Computed values

r²SCAN gives LiZnInCl6 (P-31c) a mean Bader basin volume (Li) of 4.1 Å³, a mean Bader basin volume (Zn) of 10.3 Å³, a mean Bader basin volume (In) of 13.5 Å³ and a mean Bader basin volume (Cl) of 28.9 Å³. r2SCAN+U gives tetragonal CuNiTeO₆ (P4₂nm) a distance to the next valence band of its spin of 0.00 eV. r²SCAN predicts that monoclinic NaLiUS₃ (P2₁/m) has a calculated least direct gap of 0.70 eV and a calculated band gap with spin-orbit coupling of 0.38 eV. r²SCAN gives Nb3Rh3Pd2 (Pmmm) a unscreened plasma energy of free electrons of 4.46 eV, a least unscreened plasma energy over polarisations of 3.54 eV, a lowest plasmon of 9.79 eV, a plasmonic quality −ε1/ε2 at 633 nm of 0.16, a sunlight absorbed by an opaque piece of 34 % and a daylight through a 10 nm film of 12 %. r²SCAN gives orthorhombic CaMg₃Pd (Cmmm) an elastic constant (C44) of 34.2 GPa, an elastic constant (C55) of 33.9 GPa and an elastic constant (C66) of 18.6 GPa. r²SCAN predicts that orthorhombic Mg₅Bi (Cmmm) has a field gradient Vzz (Bi) of 15.5 ×10²¹ V/m², a field gradient's asymmetry (Bi) of 0.19, a quadrupole coupling size (Bi) of 158 MHz and a highest NQR line (Bi) of 26.3 MHz. r²SCAN gives orthorhombic MnFeSb (Pnma) a nearest neighbours (Fe–Fe) of 2.46 Å, a nearest neighbours (Mn–Fe) of 2.61 Å and a nearest neighbours (Fe–Sb) of 2.65 Å. r²SCAN gives triclinic ZrTi₂Ni₆ (P1̄) a resistivity times mean free path along worst axis of 22.1 ×10⁻¹⁶ Ω m².